First-principles data

Crystal & Space group & Theory & Electron effective mass along the a axis [m₀] & m_e* along c [m₀] & Electron m* (∥ b) [m₀] \\
\hline
Al₄CaS₇ & Pmn2₁ & r2SCAN & 0.40 & 1.1 & 2.1 \\